PET-OMAD-S (machine-learned potential) predicts that orthorhombic TaMoPt2 (Cmmm, orthorhombic) (remark: without LO-TO splitting) has a highest Γ-point phonon frequency of 202 cm-1.
DFT-r2SCAN predicts that orthorhombic V2MoO8 (Cmm2, orthorhombic) (-0.75% [010] uniaxial strain) (remark: without LO-TO splitting) has a highest Γ-point phonon frequency of 1014 cm-1.
HSE06+D3(BJ) gives tetragonal Ti2GeAsTe2 (P-4m2, tetragonal) (remark: without LO-TO splitting) a highest Γ-point phonon frequency of 318 cm-1.
DFT-PBEsol gives cubic Mg4P6Sb12S (I-43m, cubic) (remark: without LO-TO splitting) a highest Γ-point phonon frequency of 353 cm-1.
rev-vdW-DF2 predicts that trigonal Zr3Se4Te2 (P-3m1, trigonal) (remark: without LO-TO splitting) has a highest Γ-point phonon frequency of 247 cm-1.
DFT-r2SCAN gives SrAuCuGe2 (I-4m2) (remark: without LO-TO splitting) a highest Γ-point phonon frequency of 207 cm-1.
DFT-PBEsol predicts that tetragonal Cs2NaNbSe4 (I-42m, tetragonal) (remark: without LO-TO splitting) has a highest Γ-point phonon frequency of 310 cm-1.
DFT-r2SCAN predicts that monoclinic Te2SeSO8 (Cm, monoclinic) (+3% biaxial strain in (010), no Poisson relaxation) (remark: without LO-TO splitting) has a highest Γ-point phonon frequency of 961 cm-1.
MACE-MPA-0 (machine-learned potential) gives TiPtHg (P4/nmm) (+2.4% shear strain between [100] and [001]) (remark: without LO-TO splitting) a highest Γ-point phonon frequency of 187 cm-1.
MEAM (force field) gives tetragonal MnFe2Co3 (P4/mmm, tetragonal) (-1.2% isotropic strain within the (110) plane) (remark: without LO-TO splitting) a highest Γ-point phonon frequency of 297 cm-1.
DFT-PBEsol gives MgCd2Zn3Te6 (P3m1) (remark: without LO-TO splitting) a highest Γ-point phonon frequency of 277 cm-1.
DFT-PBEsol predicts that trigonal CuAsS (P-3m1, trigonal) (-2.4% isotropic strain within the (10-10) plane) (remark: without LO-TO splitting) has a highest Γ-point phonon frequency of 371 cm-1.
PET-OMAD-S (machine-learned potential) gives B19 VPt (Pmma) (+4.5% uniaxial strain along [001]) (remark: without LO-TO splitting) a highest Γ-point phonon frequency of 242 cm-1.
SevenNet-0 (machine-learned potential) gives tetragonal TaPd (P4/nmm, tetragonal) (-0.8% [100] uniaxial strain) (remark: without LO-TO splitting) a highest Γ-point phonon frequency of 188 cm-1.
PET-OMat-S (machine-learned potential) predicts that rhombohedral Mg2CdZn2Te5 (R3m, rhombohedral) (remark: without LO-TO splitting) has a highest Γ-point phonon frequency of 273 cm-1.
DFT-r2SCAN gives cubic Mg2AuAs (Fm-3m, cubic) (remark: without LO-TO splitting) a highest Γ-point phonon frequency of 220 cm-1.